Simulation summary

With r²SCAN+rVV10, we obtain for NaBaSbS3 [P21/c] a hole effective mass at 7° from the a axis of 0.71 m_e, a hole effective mass along b of 1.8 m_e and a hole effective mass at 7 degrees from the direction perpendicular to the ab plane of 3.1 m_e.
With r²SCAN, we obtain for orthorhombic Mn2Si [Pnma] a ⟨V_Bader⟩(Mn) of 11.3 Å3 and a ⟨V_Bader⟩(Si) of 14.6 Å3.